Calculated properties

hybrid DFT (HSE06) gives the (0 1 0) surface of AlAu4Pd in Amm2 (8.0 Å thin film) (remark: doubtful: it includes the strain energy of another functional's geometry) a surface energy of 1.00 J/m².